L10 VRh; DFT (r2SCAN); average DOS within approximately ±0.2 eV of the Fermi level 1.046 states/eV per atom; average v$_F$ 4.511 10⁵ m/s; arithmetic mean of the Voigt and Reuss shear moduli 98.12 GPa; polycrystalline Young's modulus (Hill) 260.8 GPa; stiffness matrix element C11 435.7 GPa; stiffness matrix element C12 127.7 GPa
VTiAs$_2$ (Pmc2$_1$, No. 26); DFT (r2SCAN); formation energy per atom -0.8 eV atom⁻¹
Si$_2$H$_4$O$_2$SSe (Pc, No. 7); DFT-PBEsol; hole effective mass (harmonic mean over directions) 2.866 m_0
BaSrCrNbO$_6$ (F$\bar{4}$3m, No. 216), antiferromagnetic order between adjacent (001) planes; DFT-PBEsol; total magnetic moment per atom 0.0 μB/atom
Nb3Cr2Mo4 (P-3m1), on the lattice of Nb3W2Mo4; DFT (r2SCAN); mean nearest-neighbour distance 2.733 Å; avg. NN distance at the Cr site (14 neighbors) 2.949 Å
SrOsFeO$_6$ (P$\bar{3}$1m, No. 162); DFT (r2SCAN) (remark: not the ground state; doubtful: it includes the strain energy of another functional's geometry); formation energy per atom -1.6 eV atom⁻¹
In$_4$Ga$_2$N$_3$As$_3$ (P3m1, No. 156), under biaxial strain of +2.25% in the (0001) plane, other dimensions fixed; DFT (r2SCAN); average DOS within approximately ±0.4 eV of the Fermi level 0.117 states/eV per atom; ΔE vs. the undeformed cell 10.88 meV atom⁻¹; mean biaxial stress (tension positive) 3.780 GPa
CsCuCoS$_2$ (I$\bar{4}$m2, No. 119), +3% [001] uniaxial strain; MACE-MPA-0 (machine-learned potential); ΔE vs. the undeformed cell 2.620 meV atom⁻¹; uniaxial normal stress (compression negative) 1.299 GPa